DFT results

As dangling bond (back-bonded to two Ga and one In) near the Al$_2$O$_3$/In$_{0.5}$Ga$_{0.5}$As(110) interface, 1.1 Å into the In0.5Ga0.5As from interface 2, the lower (110) face of In0.5Ga0.5As against Al2O3, total charge -1, reaction: As-H + H in a bond of the channel → bare As + H2 / r2SCAN + harmonic transition-state theory (remark: one path at one site in one model; the products have a lower arrangement; only H's modes are counted, with one too many at the saddle; no tunnelling; not checked against measurements) / factor by which the reverse reaction is faster with hydrogen than with deuterium at 125 °C 2.9 / factor by which the reverse reaction is faster with hydrogen than with deuterium at 400 °C 1.9